optB88-vdW run on SrCN2 (space group R-3m), on the lattice of CaCN2 finished: effective mass of electrons = 0.56 m0